Simulation summary

amorphous InGaZnO4 of low density (4.75 g/cm³), O atom (bonded to 2 In and 1 Ga at 1.85 to 2.30 Å), defect-free, quenched sample 3; r²SCAN with semicore states (remark: such values missed their lab check; a learned potential made the glass); ¹⁷O QCC (C_Q): 4.83 MHz